Calculated properties

Q: What does detailed balance with unit sticking on optB88-vdW//rev-vdW-DF2 give for SiI4 adsorbed on Si/Ti-terminated Ti5Si3(0001) (remark: the same calculation in rev-vdW-DF2 missed its lab check on binding energies; the program warned about an electronic state; some starts fell apart, so it may be short-lived)?
A: The log₁₀ of the desorption rate coefficient in s⁻¹ at 200 °C is -7.9, the log₁₀ of the desorption rate coefficient in s⁻¹ at 300 °C is -3.7 and the log₁₀ of the desorption rate coefficient in s⁻¹ at 400 °C is -0.7.

Task: estimate the detailed balance with unit sticking on rev-vdW-DF2 result for AlH(CH3)Cl adsorbed on the Al/Cu-terminated (101) surface of θ-CuAl2 (remark: this method missed its lab check on binding energies).
Answer: log₁₀ of the desorption rate coefficient in s⁻¹ at 200 °C 2.7, log₁₀ of the desorption rate coefficient in s⁻¹ at 300 °C 5.2 and log₁₀ of the desorption rate coefficient in s⁻¹ at 400 °C 6.9

Task: estimate the detailed balance with unit sticking on rev-vdW-DF2 result for Al(CH3CH(CH2)CH3)2(dmap) adsorbed on Al-terminated NiAl(100) (dmap: 1-dimethylamino-2-propoxide) (remark: this method missed its lab check on binding energies).
Answer: log₁₀ of the desorption rate coefficient in s⁻¹ at 200 °C -7.7, log₁₀ of the desorption rate coefficient in s⁻¹ at 300 °C -2.9 and log₁₀ of the desorption rate coefficient in s⁻¹ at 400 °C 0.4

Q: What does detailed balance with unit sticking on r2SCAN+rVV10//rev-vdW-DF2 give for CH3CH(CH3)NCHCH3 on Al-terminated Ni2Al3(10-11) (remark: the same calculation in rev-vdW-DF2 missed its lab check on binding energies)?
A: The log₁₀ of the desorption rate coefficient in s⁻¹ at 200 °C is -5.7, the log₁₀ of the desorption rate coefficient in s⁻¹ at 300 °C is -1.4 and the log₁₀ of the desorption rate coefficient in s⁻¹ at 400 °C is 1.5.

Task: estimate the detailed balance with unit sticking on r2SCAN+rVV10//rev-vdW-DF2 result for Al(N(CH3)2)2(acac) adsorbed on Al/Ru-terminated RuAl(110) (acac: acetylacetonate) (remark: the same calculation in rev-vdW-DF2 missed its lab check on binding energies; the slab's lower magnetic state isn't used).
Answer: log₁₀ of the desorption rate coefficient in s⁻¹ at 200 °C -12.9, log₁₀ of the desorption rate coefficient in s⁻¹ at 300 °C -6.7 and log₁₀ of the desorption rate coefficient in s⁻¹ at 400 °C -2.4

Q: What does detailed balance with unit sticking on RPBE//rev-vdW-DF2 give for Al(CH3)Cl2 adsorbed on Al-terminated D023-ZrAl3(110) (remark: the same calculation in rev-vdW-DF2 missed its lab check on binding energies)?
A: The log₁₀ of the desorption rate coefficient in s⁻¹ at 200 °C is 6.0, the log₁₀ of the desorption rate coefficient in s⁻¹ at 300 °C is 7.8 and the log₁₀ of the desorption rate coefficient in s⁻¹ at 400 °C is 9.1.